Relaxed structures from a DFT study of a Si dangling bond (backed by three Si) near the interface of HfSiO4 on Si(001)

They can include metastable forms and reference structures, such as a clean host or a free molecule. Learned potentials proposed many of the starting structures, and made any amorphous part.

A reaction's end (H5Hf19O89Si123, net moment 1 μB), relaxed in r2SCAN:
236
Lattice="10.8885 0 0 0 10.8885 0 -1.2979 0.0441 32.6726" pbc="T T T"
O 3.582 6.836 0.046
O 9.246 1.452 0.132
O 1.218 3.969 0.058
Si 4.827 5.811 0.434
Si 0.249 5.244 0.455
Si 5.607 10.294 0.461
Si 8.112 2.53 0.624
Si 10.354 0.371 0.677
Si 2.283 2.91 0.748
Si 2.547 7.947 0.722
Si 7.383 8.721 0.69
Si 9.326 4.215 1.723
Si 6.475 1.282 1.757
Si 6.434 6.92 1.814
Si 3.846 4.183 1.897
Si 3.821 9.565 1.85
Si 9.197 9.593 1.869
Si 1.032 1.444 2.041
Si 1.099 6.751 2.055
Si 5.192 2.724 3.149
Si 7.881 5.522 3.079
Si 2.449 0.025 3.229
Si 10.554 8.198 3.219
Si 7.85 0.052 3.259
Si 10.564 2.872 3.285
Si 5.097 8.187 3.285
Si 2.5 5.455 3.38
Si 6.56 4.123 4.497
Si 3.801 1.414 4.567
Si 9.212 1.452 4.599
Si 9.184 6.844 4.561
Si 1.068 9.553 4.571
Si 6.493 9.563 4.607
Si 1.072 4.125 4.677
Si 3.803 6.857 4.703
Si 10.599 0.06 5.916
Si 5.208 5.46 5.94
Si 5.142 0.053 5.952
Si 2.438 2.736 5.976
Si 7.87 2.8 5.952
Si 10.57 5.515 5.955
Si 2.407 8.225 5.991
Si 7.854 8.197 5.956
Si 1.067 1.382 7.332
Si 6.509 1.422 7.298
Si 3.814 4.12 7.295
Si 9.232 4.143 7.331
Si 6.523 6.829 7.343
Si 1.04 6.862 7.322
Si 3.783 9.588 7.337
Si 9.239 9.578 7.278
Si 7.873 0.042 8.636
Si 2.434 5.491 8.636
Si 2.425 0.042 8.712
Si -0.293 2.765 8.68
Si 5.163 2.774 8.665
Si 7.884 5.485 8.717
Si -0.306 8.229 8.667
Si 5.145 8.205 8.686
Si 3.817 1.424 10.03
Si 9.208 1.394 10.021
Si 1.098 4.136 10.018
Si 3.764 6.84 10.037
Si 9.244 6.876 10.047
Si 6.534 9.573 10.03
Si 6.503 4.117 10.062
Si 1.056 9.55 10.054
Si -0.326 0.029 11.373
Si 5.177 0.059 11.381
Si 7.842 2.723 11.414
Si 2.486 2.803 11.382
Si -0.26 5.511 11.368
Si 5.132 5.494 11.403
Si 2.413 8.188 11.426
Si 7.878 8.214 11.42
Si 1.096 1.4 12.627
Si 9.24 4.137 12.659
Si 3.823 9.578 12.715
Si 6.482 1.377 12.843
Si 3.823 4.143 12.824
Si 1.062 6.827 12.822
Si 6.487 6.852 12.762
Si 9.225 9.581 12.799
Si -0.236 2.777 13.925
Si 2.433 0.062 14.001
Si 7.847 5.421 14.04
Si 5.162 8.266 14.138
Si 5.146 2.767 14.238
Si 2.461 5.495 14.201
Si -0.328 8.196 14.163
Si 7.843 10.886 14.209
Si 9.313 1.47 15.293
Si 1.049 4.054 15.416
Si 9.082 6.841 15.43
Si 1.145 9.586 15.402
Si 3.662 1.398 15.503
Si 3.851 6.891 15.546
Si 6.598 4.094 15.575
Si 6.517 9.514 15.683
Si -0.134 0.217 16.608
Si -0.504 5.32 16.581
Si 5.618 5.895 16.712
Si 8.354 2.987 16.794
Si 2.732 8.544 16.818
Si 4.893 10.807 16.821
Si 2.01 2.463 16.886
Si 7.317 7.562 16.884
O 9.355 4.223 17.252
O 0.895 1.295 17.38
O 3.844 9.656 17.525
H 9.973 10.358 17.623
O 0.319 6.198 17.669
O 5.354 0.833 18.108
O 8.201 2.06 18.1
H 5.244 5.542 18.104
O 2.07 8.223 18.283
O 2.379 2.999 18.369
O 7.625 7.551 18.499
Hf 0.579 7.178 19.31
O 3.147 0.652 19.618
Si 4.779 1.009 19.604
O -0.316 0.462 19.836
O 9.908 8.574 19.769
Hf 3.191 9.424 19.883
Hf 8.834 1.734 19.953
Hf 1.512 2.105 19.97
O 9.807 5.895 20.004
O -0.122 3.269 20.14
O 4.152 7.74 20.08
O 5.087 2.455 20.23
O 4.329 5.053 20.246
O 7.509 0.395 20.298
O 1.942 6.26 20.32
O 1.266 9.225 20.342
Hf 8.239 7.299 20.359
O 8.317 3.648 20.452
Si -0.234 9.853 20.505
O 5.199 10.545 20.468
Si 9.709 4.397 20.718
Si 3.514 6.379 20.728
Si 4.235 3.627 21.004
O 2.695 3.176 21.088
O 7.594 8.995 21.269
Si 6.619 10.37 21.436
O 7.042 6.232 21.652
O 1.385 0.955 21.884
O 3.169 9.765 22.048
O 9.333 1.67 22.105
O -0.632 9.913 22.067
O 9.959 4.739 22.292
O 3.622 6.581 22.309
O 9.292 7.368 22.347
O 4.898 3.888 22.495
O 5.734 9.251 22.606
Si 2.667 0.3 22.708
O 6.913 0.574 22.651
O 3.837 1.357 22.913
Si 8.019 1.673 23.12
Si 9.659 6.042 23.22
Hf 7.343 8.009 23.191
Hf -0.18 0.402 23.31
Hf 6.55 5.047 23.317
Hf 4.129 8.198 23.323
O 7.33 3.112 23.369
O 5.735 6.969 23.898
O 2.079 7.998 24.013
O 8.247 5.902 24.051
O 1.856 10.905 24.098
Hf 4.584 2.68 24.19
O 0.041 6.189 24.184
O 8.906 0.997 24.349
O 7.84 9.14 24.661
Si 1.346 6.822 24.876
O -0.227 10.019 24.947
O 5.685 1.302 25.011
O 5.624 4.389 25.161
O 2.446 5.666 25.201
O 3.976 9.204 25.175
O 3.027 3.117 25.328
Hf 1.755 9.433 25.717
Hf 8.871 10.318 25.788
Si 2.541 4.395 26.2
O 0.976 7.68 26.2
Si 5.918 1.096 26.574
Si 4.535 9.267 26.701
O 7.455 0.675 26.912
O -1.038 1.169 26.941
O 1.085 4.279 26.93
O 5.669 8.17 27.076
O 5.065 10.734 27.082
Hf 5.72 4.424 27.195
O 1.236 10.646 27.199
O 5.635 2.497 27.294
O 3.6 4.627 27.441
O 8.997 9.167 27.396
O 3.174 9.092 27.541
O 7.647 4.713 27.693
Si 0.231 0.779 27.809
O 1.151 2.018 28.396
Si 5.821 7.655 28.631
Hf 8.428 1.078 28.664
O 5.21 6.145 28.656
Hf 0.622 4.094 28.776
O 9.591 3.193 28.851
Si 8.676 4.584 28.931
Si 8.497 8.88 28.896
O -0.903 5.601 29.039
O 7.411 7.663 28.991
O 3.552 0.841 29.072
O -0.566 0.289 29.168
O 5.263 3.807 29.536
O 7.86 10.253 29.459
Si 2.326 1.697 29.584
O 1.64 5.718 29.644
O 4.939 8.569 29.609
Hf 3.694 5.053 29.694
Hf 3.373 9.775 29.683
O 7.184 2.054 29.763
O -1.062 8.5 29.81
O 2.432 3.313 29.891
O 1.635 8.777 29.942
O 7.749 4.528 30.276
Si 6.563 3.378 30.402
Hf 0.199 7.024 30.408
O 1.577 0.689 30.617
Hf 0.208 10.111 30.745
H 7.587 6.155 31.395
O 4.03 5.444 31.584
O 3.836 10.283 31.577
O -0.968 6.103 31.704
H 6.121 6.144 31.819
O 6.136 3.212 31.941
O -1.04 10.82 32.03
O 6.984 6.501 32.067
O 0.387 8.433 32.059
H 1.691 2.246 32.334

A reaction's end (H5Hf19O89Si123, net moment 1 μB), relaxed in r2SCAN:
236
Lattice="10.8885 0 0 0 10.8885 0 -1.2979 0.0441 32.6726" pbc="T T T"
O 1.206 3.923 0.088
O 3.607 6.845 0.069
H 9.033 7.037 0.061
O 9.25 1.417 0.156
Si 4.84 5.796 0.425
Si 0.251 5.215 0.455
Si 8.109 8.124 0.519
Si 5.438 10.38 0.48
Si 8.112 2.501 0.623
Si 10.373 0.354 0.703
Si 2.532 7.925 0.718
Si 2.3 2.883 0.757
Si 9.322 4.188 1.731
Si 6.487 6.919 1.739
Si 6.474 1.26 1.752
Si 3.866 4.166 1.892
Si 3.755 9.562 1.866
Si 9.281 9.555 1.934
Si 1.048 1.432 2.059
Si 1.103 6.723 2.061
Si 7.877 5.504 3.082
Si 7.849 0.005 3.237
Si 5.206 2.71 3.156
Si 5.146 8.202 3.216
Si 2.429 0.013 3.274
Si 10.578 2.861 3.289
Si 10.618 8.181 3.285
Si 2.522 5.434 3.374
Si 6.575 4.101 4.509
Si 3.815 1.4 4.575
Si 9.223 1.413 4.576
Si 9.199 6.818 4.566
Si 1.102 9.531 4.638
Si 6.503 9.544 4.606
Si 1.09 4.112 4.681
Si 3.859 6.85 4.657
Si 10.604 0.042 5.933
Si 7.892 2.766 5.945
Si 5.227 5.448 5.936
Si 5.156 0.035 5.954
Si 2.45 2.721 5.982
Si 10.586 5.494 5.962
Si 2.469 8.195 5.998
Si 7.867 8.176 5.955
Si 1.079 1.367 7.338
Si 6.527 1.401 7.298
Si 3.828 4.11 7.294
Si 9.251 4.113 7.33
Si 1.07 6.843 7.317
Si 6.537 6.811 7.346
Si 9.245 9.559 7.286
Si 3.813 9.569 7.351
Si 7.883 0.023 8.646
Si 2.449 5.472 8.642
Si 2.439 0.023 8.713
Si -0.277 2.747 8.689
Si 5.178 2.759 8.661
Si 7.9 5.462 8.712
Si -0.283 8.211 8.66
Si 5.169 8.187 8.7
Si 3.832 1.409 10.028
Si 9.22 1.376 10.027
Si 1.113 4.119 10.024
Si 3.778 6.823 10.043
Si 9.263 6.855 10.04
Si 6.551 9.556 10.043
Si 6.516 4.1 10.062
Si 1.069 9.534 10.055
Si 5.188 0.044 11.384
Si 7.854 2.707 11.417
Si 2.501 2.785 11.384
Si -0.246 5.495 11.37
Si 5.147 5.476 11.405
Si 2.425 8.172 11.429
Si 7.898 8.194 11.422
Si -0.313 10.899 11.376
Si 1.109 1.384 12.628
Si 9.251 4.122 12.66
Si 3.834 9.564 12.717
Si 6.493 1.362 12.847
Si 3.836 4.127 12.826
Si 1.073 6.812 12.825
Si 6.501 6.837 12.763
Si 9.239 9.562 12.803
Si -0.225 2.761 13.925
Si 2.444 0.047 14.004
Si 7.858 5.406 14.042
Si 5.173 8.252 14.138
Si 5.157 2.751 14.241
Si 2.473 5.48 14.203
Si -0.316 8.18 14.169
Si 7.854 10.869 14.21
Si 9.323 1.456 15.294
Si 1.058 4.042 15.416
Si 9.091 6.828 15.434
Si 1.155 9.573 15.406
Si 3.669 1.385 15.506
Si 3.861 6.877 15.548
Si 6.607 4.08 15.576
Si 6.524 9.501 15.685
Si -0.124 0.204 16.611
Si -0.496 5.305 16.584
Si 5.627 5.881 16.714
Si 8.361 2.973 16.793
Si 2.739 8.53 16.822
Si 4.899 10.794 16.825
Si 2.016 2.453 16.887
Si 7.323 7.55 16.887
O 9.365 4.206 17.253
O 0.902 1.284 17.385
O 3.85 9.644 17.53
H 9.983 10.343 17.625
O 0.325 6.183 17.675
O 5.355 0.823 18.111
O 8.2 2.047 18.098
H 5.253 5.528 18.106
O 2.072 8.211 18.285
O 2.38 2.994 18.369
O 7.625 7.543 18.502
Hf 0.574 7.172 19.312
O 3.142 0.647 19.616
Si 4.775 1.004 19.605
O -0.325 0.458 19.835
O 9.902 8.568 19.771
Hf 3.187 9.419 19.883
Hf 8.827 1.729 19.953
Hf 1.506 2.1 19.966
O 9.802 5.891 20.007
O -0.126 3.266 20.143
O 4.148 7.737 20.088
O 5.082 2.451 20.228
O 4.321 5.051 20.247
O 7.501 0.391 20.3
O 1.935 6.259 20.329
O 1.26 9.224 20.337
O 8.312 3.643 20.449
Hf 8.233 7.294 20.364
Si -0.24 9.849 20.504
O 5.191 10.541 20.472
Si 9.704 4.393 20.719
Si 3.507 6.375 20.733
Si 4.228 3.622 21.001
O 2.689 3.17 21.087
O 7.584 8.991 21.273
Si 6.611 10.367 21.439
O 7.032 6.229 21.657
O 1.375 0.952 21.881
O 3.158 9.76 22.05
O 9.326 1.665 22.105
O -0.637 9.908 22.067
O 9.949 4.735 22.295
O 3.616 6.576 22.315
O 9.283 7.364 22.35
O 4.891 3.885 22.493
O 5.723 9.249 22.611
Si 2.655 0.297 22.706
O 6.904 0.574 22.651
O 3.826 1.352 22.911
Si 8.012 1.672 23.121
Si 9.649 6.037 23.223
Hf 7.332 8.004 23.194
Hf -0.193 0.401 23.307
Hf 6.542 5.042 23.323
Hf 4.118 8.195 23.326
O 7.332 3.115 23.365
O 5.724 6.969 23.905
O 2.063 7.996 24.012
O 8.237 5.9 24.055
O 1.843 10.904 24.097
Hf 4.561 2.684 24.186
O 0.031 6.184 24.189
O 8.897 0.992 24.349
O 7.829 9.141 24.659
Si 1.337 6.817 24.877
O -0.238 10.017 24.95
O 5.679 1.318 25.001
O 5.608 4.386 25.161
O 2.439 5.664 25.202
O 3.947 9.203 25.18
O 2.999 3.11 25.319
Hf 1.723 9.436 25.711
Hf 8.857 10.313 25.794
Si 2.521 4.387 26.197
O 0.969 7.676 26.202
Si 5.911 1.107 26.562
Si 4.52 9.283 26.698
O 7.442 0.674 26.902
O -1.054 1.166 26.939
O 1.061 4.275 26.919
O 5.659 8.197 27.081
O 5.04 10.754 27.063
Hf 5.704 4.428 27.202
O 1.205 10.616 27.226
O 5.637 2.5 27.296
O 3.582 4.605 27.436
O 8.983 9.145 27.389
O 3.176 9.096 27.564
O 7.619 4.735 27.72
Si 0.206 0.769 27.818
O 1.131 2.013 28.384
O 5.163 6.164 28.637
Si 5.797 7.658 28.626
Hf 8.402 1.104 28.663
Hf 0.595 4.096 28.766
O 9.563 3.216 28.861
Si 8.472 8.886 28.892
Si 8.645 4.611 28.966
O -0.923 5.62 29.034
O 7.379 7.674 29.006
O 3.543 0.845 29.059
O -0.599 0.306 29.181
O 7.831 10.269 29.422
O 5.257 3.819 29.535
Si 2.308 1.694 29.566
O 1.62 5.715 29.62
O 4.936 8.58 29.639
Hf 3.672 5.041 29.692
Hf 3.32 9.783 29.658
O 7.176 2.082 29.773
O -1.096 8.51 29.82
O 2.404 3.304 29.887
O 1.606 8.767 29.916
O 7.727 4.563 30.313
Si 6.555 3.409 30.42
Hf 0.179 7.012 30.384
O 1.58 0.648 30.581
Hf 0.178 10.094 30.739
H 5.878 8.845 31.158
O 3.974 5.404 31.573
O 3.798 10.254 31.581
O -0.903 6.059 31.704
O 6.404 9.123 31.929
O 6.128 3.196 31.954
O 0.388 8.417 32.047
O -1.023 10.809 32.053
H 1.687 2.219 32.327

A reaction's end (H5Hf19O89Si123, net moment 1 μB), relaxed in HSE06:
236
Lattice="10.8885 0 0 0 10.8885 0 -1.2979 0.0441 32.6726" pbc="T T T"
O 1.209 3.961 0.101
O 3.585 6.834 0.08
O 9.251 1.443 0.161
Si 0.248 5.24 0.482
Si 4.824 5.805 0.452
Si 5.603 10.29 0.485
Si 8.116 2.521 0.637
Si 10.356 0.363 0.703
Si 2.546 7.943 0.738
Si 7.377 8.723 0.73
Si 2.278 2.905 0.778
Si 9.324 4.211 1.74
Si 6.477 1.278 1.772
Si 6.431 6.911 1.835
Si 3.844 4.18 1.918
Si 3.819 9.559 1.871
Si 9.194 9.594 1.899
Si 1.03 1.438 2.068
Si 1.098 6.751 2.074
Si 7.881 5.516 3.096
Si 2.45 0.019 3.248
Si 5.193 2.719 3.162
Si 10.552 8.195 3.238
Si 7.846 0.052 3.278
Si 10.561 2.87 3.302
Si 5.095 8.181 3.3
Si 2.5 5.454 3.396
Si 6.559 4.118 4.509
Si 3.803 1.41 4.579
Si 9.209 1.451 4.614
Si 9.182 6.839 4.574
Si 1.067 9.549 4.586
Si 6.49 9.558 4.619
Si 1.071 4.122 4.689
Si 3.802 6.855 4.718
Si 10.599 0.058 5.924
Si 5.208 5.456 5.947
Si 5.141 0.049 5.96
Si 2.437 2.732 5.983
Si 7.868 2.798 5.964
Si 10.569 5.512 5.963
Si 2.406 8.222 6.002
Si 7.853 8.194 5.965
Si 1.067 1.379 7.336
Si 6.509 1.418 7.303
Si 3.814 4.117 7.299
Si 9.232 4.14 7.337
Si 6.522 6.825 7.348
Si 1.039 6.859 7.328
Si 3.782 9.586 7.343
Si 9.24 9.575 7.281
Si 7.874 0.039 8.636
Si 2.434 5.488 8.635
Si 2.423 0.04 8.714
Si -0.292 2.762 8.681
Si 5.162 2.771 8.666
Si 7.884 5.483 8.719
Si -0.306 8.227 8.668
Si 5.145 8.202 8.687
Si 3.816 1.422 10.027
Si 9.208 1.391 10.018
Si 1.099 4.132 10.013
Si 3.764 6.837 10.034
Si 9.244 6.874 10.044
Si 6.535 9.57 10.026
Si 6.503 4.114 10.06
Si 1.056 9.548 10.053
Si -0.326 0.027 11.367
Si 5.178 0.058 11.37
Si 7.842 2.72 11.408
Si 2.487 2.802 11.376
Si -0.259 5.508 11.357
Si 5.133 5.492 11.395
Si 2.414 8.186 11.42
Si 7.878 8.212 11.413
Si 1.097 1.399 12.617
Si 9.242 4.135 12.645
Si 3.827 9.577 12.702
Si 6.48 1.373 12.832
Si 3.825 4.142 12.814
Si 1.063 6.821 12.808
Si 6.488 6.85 12.751
Si 9.224 9.578 12.788
Si -0.237 2.777 13.91
Si 2.44 0.061 13.985
Si 7.848 5.419 14.023
Si -0.327 8.191 14.142
Si 5.165 8.266 14.122
Si 5.15 2.766 14.224
Si 2.464 5.495 14.187
Si 7.838 10.881 14.194
Si 9.306 1.468 15.271
Si 1.051 4.055 15.398
Si 9.083 6.84 15.409
Si 1.15 9.579 15.372
Si 3.666 1.399 15.486
Si 3.857 6.893 15.525
Si 6.604 4.093 15.556
Si 6.515 9.508 15.669
Si -0.134 0.208 16.566
Si -0.503 5.32 16.557
Si 5.625 5.897 16.686
Si 8.357 2.984 16.777
Si 2.735 8.547 16.798
Si 4.892 10.806 16.808
Si 2.005 2.455 16.86
Si 7.324 7.56 16.869
O 9.358 4.221 17.215
O 0.898 1.281 17.321
O 3.839 9.661 17.505
H 9.985 10.354 17.592
O 0.307 6.197 17.654
O 5.351 0.826 18.099
O 8.211 2.073 18.092
H 5.242 5.537 18.072
O 2.356 2.981 18.348
O 2.075 8.222 18.259
O 7.639 7.548 18.48
Hf 0.59 7.178 19.288
O 3.157 0.659 19.616
Si 4.787 1.013 19.597
O -0.318 0.463 19.822
O 9.921 8.572 19.759
Hf 8.836 1.74 19.946
Hf 3.199 9.43 19.871
Hf 1.526 2.118 19.976
O 9.818 5.898 20.001
O -0.114 3.271 20.145
O 4.155 7.747 20.057
O 5.091 2.462 20.215
O 4.345 5.064 20.245
O 7.507 0.408 20.298
O 1.956 6.267 20.297
Hf 8.249 7.305 20.345
O 1.275 9.233 20.315
O 8.333 3.654 20.447
Si -0.224 9.856 20.488
O 5.204 10.553 20.464
Si 9.722 4.403 20.715
Si 3.522 6.39 20.712
Si 4.251 3.636 20.996
O 2.712 3.19 21.079
O 7.595 8.998 21.256
Si 6.625 10.375 21.43
O 7.061 6.242 21.651
O 1.391 0.962 21.877
O 3.174 9.774 22.041
O -0.613 9.915 22.048
O 9.334 1.666 22.101
O 9.969 4.748 22.287
O 3.625 6.61 22.289
O 9.296 7.373 22.336
O 4.911 3.889 22.489
O 6.923 0.571 22.65
O 5.742 9.255 22.599
Si 2.667 0.305 22.702
O 3.826 1.365 22.922
Si 8.025 1.672 23.116
Si 9.666 6.051 23.209
Hf 7.35 8.012 23.178
Hf -0.18 0.401 23.299
Hf 6.566 5.048 23.312
Hf 4.137 8.207 23.324
O 7.339 3.11 23.363
O 5.743 6.97 23.88
O 8.258 5.908 24.042
O 2.093 7.995 24.024
O 1.849 10.903 24.083
Hf 4.579 2.692 24.19
O 0.048 6.2 24.17
O 8.913 0.997 24.343
O 7.859 9.129 24.656
Si 1.344 6.826 24.879
O -0.23 10.031 24.94
O 5.675 1.318 25.016
O 5.633 4.392 25.156
O 2.434 5.67 25.218
O 3.968 9.212 25.183
O 3.028 3.132 25.33
Hf 1.746 9.441 25.711
Hf 8.869 10.317 25.785
Si 2.539 4.398 26.211
O 0.962 7.691 26.19
Si 5.916 1.103 26.574
Si 4.518 9.283 26.71
O 7.448 0.67 26.909
O 1.091 4.27 26.945
O -1.051 1.169 26.956
O 5.643 8.18 27.083
O 5.056 10.748 27.081
Hf 5.721 4.43 27.195
O 1.223 10.663 27.183
O 5.647 2.505 27.295
O 3.605 4.627 27.445
O 8.995 9.18 27.405
O 3.16 9.115 27.548
O 7.645 4.717 27.705
Si 0.222 0.778 27.817
O 1.137 2.013 28.414
Si 5.804 7.66 28.633
Hf 8.422 1.075 28.664
O 5.2 6.148 28.658
Hf 0.614 4.091 28.785
O 9.584 3.193 28.855
Si 8.67 4.579 28.941
Si 8.49 8.884 28.9
O 7.394 7.679 28.983
O 3.535 0.838 29.098
O -0.908 5.591 29.057
O -0.572 0.285 29.175
O 7.861 10.255 29.467
Si 2.308 1.693 29.601
O 5.263 3.813 29.553
O 4.919 8.564 29.612
Hf 3.69 5.046 29.708
O 1.63 5.712 29.657
Hf 3.363 9.777 29.709
O 7.184 2.058 29.762
O -1.075 8.493 29.82
O 2.421 3.309 29.897
O 1.622 8.787 29.954
O 7.745 4.524 30.285
Si 6.564 3.373 30.411
Hf 0.187 7.016 30.422
O 1.562 0.686 30.633
Hf 0.191 10.106 30.758
H 7.55 6.118 31.421
O 4.015 5.439 31.601
O 3.835 10.276 31.602
O -0.956 6.09 31.729
O 6.148 3.196 31.949
H 6.093 6.167 31.861
O 6.967 6.5 32.088
O 0.394 8.423 32.068
O -1.039 10.803 32.062
H 1.677 2.246 32.355

A reaction's end (H5Hf19O89Si123, net moment 1 μB), relaxed in HSE06:
236
Lattice="10.8885 0 0 0 10.8885 0 -1.2979 0.0441 32.6726" pbc="T T T"
O 1.214 3.945 0.118
O 9.27 1.438 0.175
O 3.66 6.863 0.155
H 7.758 5.924 0.273
Si 4.845 5.756 0.43
Si 0.254 5.227 0.488
Si 5.608 10.287 0.498
Si 8.128 2.515 0.646
Si 7.464 8.77 0.623
Si 10.371 0.36 0.727
Si 2.563 7.936 0.743
Si 2.299 2.901 0.786
Si 6.873 6.598 1.306
Si 6.491 1.276 1.79
Si 9.355 4.177 1.782
Si 3.857 4.178 1.933
Si 3.83 9.562 1.872
Si 9.211 9.607 1.944
Si 1.064 1.426 2.076
Si 1.11 6.746 2.076
Si 7.927 5.498 3.134
Si 5.209 2.72 3.175
Si 2.478 0.02 3.271
Si 7.869 0.072 3.309
Si 10.61 2.853 3.32
Si 5.108 8.246 3.336
Si 10.578 8.194 3.254
Si 2.516 5.454 3.403
Si 6.575 4.117 4.524
Si 3.829 1.412 4.597
Si 9.244 1.454 4.633
Si 9.211 6.843 4.594
Si 1.097 9.543 4.6
Si 6.529 9.571 4.647
Si 1.1 4.125 4.708
Si 3.845 6.849 4.707
Si 10.626 0.053 5.94
Si 5.161 0.055 5.984
Si 2.463 2.734 6.001
Si 7.895 2.802 5.976
Si 5.233 5.456 5.961
Si 10.593 5.511 5.981
Si 2.444 8.219 6.006
Si 7.881 8.193 5.985
Si 1.091 1.378 7.349
Si 6.537 1.423 7.319
Si 3.837 4.12 7.314
Si 1.071 6.857 7.337
Si 9.265 9.576 7.299
Si 9.256 4.141 7.353
Si 6.545 6.825 7.362
Si 3.808 9.583 7.356
Si 2.446 0.038 8.726
Si 7.897 0.04 8.651
Si -0.27 2.76 8.694
Si 5.187 2.775 8.68
Si 2.457 5.488 8.65
Si 7.906 5.482 8.732
Si -0.278 8.225 8.678
Si 5.168 8.2 8.701
Si 3.839 1.422 10.036
Si 9.229 1.392 10.032
Si 1.12 4.132 10.025
Si 3.785 6.838 10.048
Si 6.557 9.571 10.038
Si 6.524 4.115 10.075
Si 9.268 6.874 10.053
Si 1.077 9.548 10.065
Si -0.307 0.025 11.379
Si 5.197 0.057 11.38
Si 7.861 2.719 11.42
Si 2.507 2.801 11.385
Si -0.239 5.506 11.368
Si 5.152 5.492 11.408
Si 2.433 8.185 11.432
Si 7.899 8.211 11.422
Si 1.115 1.399 12.626
Si 9.259 4.136 12.655
Si 3.845 9.578 12.711
Si 6.498 1.373 12.842
Si 3.842 4.141 12.824
Si 1.081 6.821 12.819
Si 6.506 6.852 12.761
Si 9.242 9.578 12.799
Si -0.221 2.776 13.918
Si 2.455 0.061 13.992
Si 7.864 5.42 14.031
Si 5.18 8.266 14.131
Si 5.164 2.765 14.232
Si 2.48 5.493 14.196
Si -0.311 8.189 14.153
Si 7.854 10.879 14.204
Si 9.322 1.467 15.277
Si 1.064 4.055 15.405
Si 9.095 6.841 15.418
Si 1.164 9.579 15.378
Si 3.679 1.399 15.495
Si 3.869 6.893 15.533
Si 6.617 4.093 15.561
Si 6.528 9.509 15.678
Si -0.12 0.208 16.573
Si -0.492 5.319 16.565
Si 5.637 5.895 16.692
Si 8.367 2.984 16.78
Si 2.745 8.546 16.806
Si 4.901 10.805 16.816
Si 2.016 2.457 16.867
Si 7.333 7.56 16.875
O 9.37 4.218 17.221
O 0.91 1.281 17.331
O 3.849 9.659 17.51
H 9.999 10.349 17.596
O 0.316 6.197 17.661
O 5.355 0.826 18.106
O 8.212 2.069 18.09
H 5.251 5.537 18.079
O 2.077 8.224 18.263
O 2.363 2.987 18.354
O 7.64 7.55 18.486
Hf 0.586 7.183 19.293
O 3.153 0.661 19.614
Si 4.783 1.015 19.601
O -0.328 0.465 19.821
O 9.914 8.575 19.762
Hf 8.829 1.74 19.949
Hf 3.195 9.433 19.878
Hf 1.521 2.12 19.975
O 9.815 5.902 20.004
O -0.117 3.274 20.147
O 4.152 7.75 20.061
O 5.085 2.466 20.215
O 4.337 5.067 20.243
O 7.496 0.41 20.3
O 1.951 6.274 20.304
O 1.268 9.237 20.313
O 8.328 3.657 20.441
Hf 8.242 7.306 20.354
Si -0.231 9.859 20.49
O 5.195 10.555 20.47
Si 9.716 4.406 20.715
Si 3.518 6.394 20.715
Si 4.244 3.639 20.994
O 2.705 3.193 21.08
O 7.585 9.001 21.262
Si 6.616 10.378 21.436
O 7.05 6.244 21.654
O 1.382 0.965 21.873
O 3.161 9.773 22.043
O -0.621 9.919 22.049
O 9.326 1.67 22.099
O 9.956 4.75 22.288
O 3.622 6.611 22.292
O 9.286 7.375 22.34
O 4.903 3.892 22.486
O 5.73 9.259 22.605
Si 2.656 0.307 22.701
O 6.917 0.575 22.653
O 3.819 1.364 22.914
Si 8.018 1.678 23.118
Si 9.653 6.051 23.212
Hf 7.338 8.015 23.184
Hf -0.19 0.407 23.298
Hf 6.554 5.049 23.317
Hf 4.126 8.209 23.329
O 7.337 3.118 23.359
O 5.731 6.975 23.887
O 8.245 5.912 24.045
O 2.077 7.993 24.02
O 1.836 10.909 24.082
Hf 4.56 2.695 24.184
O 0.034 6.199 24.173
O 8.908 1.004 24.343
O 7.847 9.137 24.656
Si 1.333 6.823 24.877
O -0.241 10.035 24.938
O 5.664 1.326 25.006
O 5.616 4.39 25.152
O 2.42 5.664 25.212
O 3.934 9.223 25.183
O 2.997 3.121 25.308
Hf 1.716 9.444 25.708
Hf 8.856 10.322 25.79
Si 2.511 4.384 26.196
O 0.955 7.687 26.19
Si 5.904 1.11 26.564
Si 4.502 9.294 26.703
O 7.433 0.675 26.901
O 1.061 4.256 26.925
O -1.071 1.163 26.962
O 5.628 8.189 27.054
O 5.038 10.758 27.068
Hf 5.704 4.431 27.197
O 1.183 10.624 27.211
O 5.635 2.506 27.293
O 3.578 4.599 27.428
O 9.003 9.171 27.394
O 3.161 9.118 27.567
O 7.615 4.725 27.725
Si 0.19 0.758 27.831
O 1.109 1.998 28.403
O 5.159 6.158 28.62
Si 5.796 7.652 28.595
Hf 8.39 1.095 28.669
Hf 0.575 4.086 28.767
O 9.548 3.206 28.866
O 7.384 7.672 28.937
Si 8.475 8.884 28.885
Si 8.628 4.595 28.975
O 3.52 0.841 29.084
O -0.942 5.6 29.059
O -0.606 0.297 29.199
O 7.827 10.258 29.423
Si 2.284 1.686 29.584
O 5.25 3.821 29.551
O 1.586 5.708 29.622
O 4.952 8.586 29.602
Hf 3.651 5.024 29.675
Hf 3.344 9.784 29.694
O 7.161 2.072 29.778
O -1.094 8.503 29.82
O 2.381 3.3 29.875
O 1.616 8.792 29.941
O 7.717 4.545 30.319
Si 6.545 3.397 30.431
Hf 0.148 6.997 30.403
O 1.567 0.658 30.62
Hf 0.176 10.088 30.757
H 6.097 8.814 31.044
O 3.863 5.345 31.56
O 3.883 10.249 31.597
O -0.939 6.077 31.742
O 6.738 8.706 31.763
O 6.137 3.181 31.97
O 0.425 8.398 32.06
O -1.013 10.781 32.101
H 1.699 2.246 32.359
